First-principles data

Calculations on ZnMgGeO4 [Imma, No. 74] with GGA-PBE yield a formation energy per atom of -1.92 eV per atom.

With vdW-DF, we obtain for Mo_W in sodium tungstate [Fd-3m, No. 227] (site fraction 1/4) (remark: doubtful: it includes the strain energy of another functional's geometry) a substitution energy of 0.77 eV.

Calculations on V substituting for Zn in MgHgZn2Te4 [P-4m2] (1 in 8) with PBEsol+U yield a total spin magnetic moment of the cell of 3 μB and a maximum spin magnetic moment on a single atom of 2.599 μB.

Calculations on Re4YLaSi2C2 [Amm2, No. 38] with GGA-PBE yield a formation energy per atom of -0.45 eV per atom.

Calculations on the (100) ordered Sn0.5Si0.5O2 surface [I-4, No. 82] (film 8.0 angstroms in thickness) with r²SCAN+D3(BJ) yield a theoretical band gap of 3.59 eV.

Calculations on the (100) surface of β-Sn [I41/amd] (14.8 Å film) with revPBE yield an electron work function of 4.00 eV. Measurements on it find a work function of 4.4 eV ((100) face).

Calculations on a sheet of In3GaSe3S [Pm] (1 layer) with HSE06@PBE yield an electron affinity (EA) of 4.08 eV.

Calculations on a freestanding sheet of rhombohedral chromium tribromide (1L) with DFT-LDA yield a cleavage energy E_cl of 0.24 J/m^2.

Calculations on CuNiCo [Imm2, No. 44] with PET-OMat-S (machine-learned potential) yield a formation energy per atom of 0.09 eV per atom.

Calculations on Sn2Pt2S7Se [Cm] with PET-OMat-S+D3(BJ) (machine-learned potential) yield an atomic volume of 20.9 Å³ per atom.

With GGA-PBEsol, we obtain for potassium bismuthate [R-3, No. 148] (remark: doubtful: it includes the strain energy of another functional's geometry) a formation energy per atom of -1.24 eV per atom.

Calculations on the (11-20) CrNaSe2 surface [R-3m, No. 166] (film 5.6 angstroms in thickness) with GGA-PBE yield an electron work function of 4.03 eV.

With HSEsol, we obtain for ordered Al0.25In0.5Ga0.25As0.5Sb0.5 [Pmm2, No. 25] (remark: doubtful: it includes the strain energy of another functional's geometry) a ΔH_mix relative to In3GaAs2Sb2 (Pmm2) and Al3GaAs2Sb2 (Pmm2) of 4.040 meV per atom.

Calculations on Br substituting for S (site 1 of 4) in Hf3ZrS8 [C2/m] (12.5% Br) with HSE (remark: doubtful) yield a total spin magnetic moment of the cell of 0.250 μB and a maximum spin magnetic moment on a single atom of 0.085 μB.

With DFT-LDA, we obtain for the (0001) PtMn3 surface [P63/mmc, No. 194] (film 5.9 angstroms in thickness) (remark: doubtful) an average distance from each atom to its closest neighbor of 2.323 Å, a height difference between the highest and lowest nuclei in the film of 3.900 Å and a shortest interatomic contact of 2.213 Å.

With MACE-MPA-0 (machine-learned potential), we obtain for neutral V_O (site 2 of 4) in Pb2HfBa3O9 [P4/mmm, No. 123] (pure-element reservoirs, 30-atom supercell) a defect formation energy of 3.00 eV.

With r²SCAN, we obtain for Hf3Zr3N6S2O [Cm] a CBM effective mass of 0.58 m_e.

With PBEsol+D3(BJ), we obtain for the (110) ordered Ba0.5Ca0.5 surface [Pm-3m, No. 221] (film 19.6 angstroms in thickness) an electron work function of 2.47 eV.

Calculations on Zn_Au in purple gold (AuAl2) (site fraction 1/16) with SevenNet-0 (machine-learned potential) yield a substitution energy of 1.31 eV.

With SevenNet-0 (machine-learned potential), we obtain for ordered InAl0.5Ga0.5O3 [Cm, No. 8] a highest Γ-point phonon frequency of the simulation cell of 689.1 1/cm and a ΔH_mix relative to InGaO3 (Cm) and InAlO3 (Cm) of -4.748 meV per atom.

With PET-OMat-S (machine-learned potential), we obtain for W2NbHfC3 [R3m, No. 160] a formation energy per atom of -0.36 eV per atom.

With HSE06@PBE, we obtain for ordered In0.5Al0.5Sb [P3m1, No. 156] ((0001) biaxial strain, ε_∥ = -1%) a theoretical widest DOS gap near the Fermi level E_F of 1.226 eV and a theoretical highest occupied to lowest unoccupied eigenvalue gap of 1.226 eV.

Calculations on Cs3KAg2SbBi [Pm, No. 6] with r²SCAN+rVV10 yield a reciprocal of the direction-averaged inverse hole effective mass of 1.906 m_e.

Calculations on thortveitite-type indium disilicate with DFT-LDA yield a theoretical band gap of 3.03 eV.

With PET-OMat-S (machine-learned potential), we obtain for the (010) Ga3Sb2P surface [Imm2, No. 44] (film 18.7 angstroms in thickness) a surface energy of 0.43 J/m^2.

Calculations on orthorhombic magnesium silicon nitride with PET-OMat-S (machine-learned potential) yield an atomic volume of 10.9 Å³ per atom.

With GGA-PBEsol, we obtain for neutral V_Na in ilmenite-type sodium niobate (40-atom supercell) a total spin magnetic moment of the cell of 0.999 μB and a maximum spin magnetic moment on a single atom of 0.088 μB.

With PET-OMAD-S (machine-learned potential), we obtain for Sn3Se2Te [P-3m1, No. 164] an atomic volume of 27.8 Å³ per atom.

With SevenNet-l3i5 (machine-learned potential), we obtain for InGa4As5 [Imm2] (remark: without LO-TO splitting) a highest optical phonon frequency at Γ of 233 1/cm.

Calculations on Sn_Ge (4-fold site) in HfBaGe2Cl [Cc, No. 9] (25% Sn doping) with AM05 yield an electronic DOS in a window of about ±0.4 eV centered on the Fermi energy of 0.436 states/eV per atom.

Calculations on the (11-20) wurtzite gallium phosphide surface [P63mc, No. 186] (film 3.9 angstroms in thickness) with GGA-PBEsol yield an ionization potential of 5.84 eV. Experiment gives GaP (F-43m) an ionisation energy of 6.01 eV.

With GGA-PBE, we obtain for C_N (site 1 of 2) in beta-tin nitride (6.25% C doping) a total spin magnetic moment of the cell of 0.989 μB and a maximum spin magnetic moment on a single atom of 0.789 μB.